Simulation summary

Task: estimate the HSEsol result for In3GaPAs3 (space group Cm).
Answer: calculated minimum direct band gap 0.537 eV

Task: estimate the r²SCAN+D3(BJ) result for an ultrathin sheet of HgO3V (space group P-1) (2L).
Answer: calculated minimum direct band gap 2.380 eV

Q: What does HSE12s+SOC give for AuNaSe2 (space group P2_1/c)?
A: The calculated minimum direct band gap is 1.699 eV.

Task: estimate the HISS+SOC result for the (100) surface of Cu2AlBSe4 (space group I-4) (8.1 Å film) (remark: doubtful: the cells may differ in a second way, such as a distortion that only some of them made, so their differences needn't come from the stated change).
Answer: calculated minimum direct band gap 2.909 eV

Q: What does HSE06 give for ordered Mg0.4Cd0.4Zn0.2S(100) (space group Imm2) (6.0-Å-thick slab)?
A: The calculated minimum direct band gap is 3.147 eV.

Q: What does r2SCAN give for ordered Cd0.25Zn0.75Te(010) (space group Cm) (10.9-Å-thick slab)?
A: The calculated minimum direct band gap is 2.050 eV.

Task: estimate the LDA result for AgBr4H2Rb(010) (space group I222) (12.1-Å-thick slab).
Answer: calculated minimum direct band gap 3.162 eV

Q: What does PBEsol give for ordered Mg0.5Hg0.5Te(100) (space group Pmn2_1) (11.5-Å-thick slab)?
A: The calculated minimum direct band gap is 1.285 eV.

Task: estimate the HSE06 result for the (110) face of ZnCN2 (zinc cyanamide) (space group I-42d) (15.5-Å-thick slab).
Answer: calculated minimum direct band gap 4.772 eV

Task: estimate the HSE12 result for Ca2Cl5Rb(100) (space group Immm) (4.2-Å-thick slab).
Answer: calculated minimum direct band gap 6.301 eV

Q: What does PBEsol give for the (11-20) face of AgCl (silver chloride) (space group R3m) (4.2-Å-thick slab)?
A: The calculated minimum direct band gap is 1.989 eV.
In the lab, bulk AgCl (phase not stated) shows a smallest direct gap of 5.46 eV (4.2 K, exciton peak plus binding energy, optical absorption).

Task: estimate the HSE06 result for an ultrathin sheet of Bi2PbS4 (space group R-3m) (1 layer thick).
Answer: calculated minimum direct band gap 1.784 eV

Q: What does GW (G₀W₀@r²SCAN) give for an ultrathin sheet of ordered GaTe0.25Se0.25S0.5 (space group Pm) (1 layer thick)?
A: The calculated minimum direct band gap is 3.086 eV.

Task: estimate the r²SCAN+D3(BJ) result for Cd2SnS2Se (space group P3m1) (remark: doubtful: the gap is so narrow that the bands may be crossed or inverted).
Answer: calculated minimum direct band gap 1.139 eV

Q: What does HSE06 give for the (11-20) face of Hf3N4 (hafnium(IV) nitride) (space group R-3m) (8.5-Å-thick slab)?
A: The calculated minimum direct band gap is 1.704 eV.
Experimentally, bulk Hf3N4 (cubic (c-Hf3N4), I-43d) has a band gap of 1.8 eV.

Task: estimate the HISS result for O6PbRa2Te (space group Fm-3m).
Answer: calculated minimum direct band gap 4.661 eV and orientationally averaged effective hole mass (harmonic average) 0.540 m0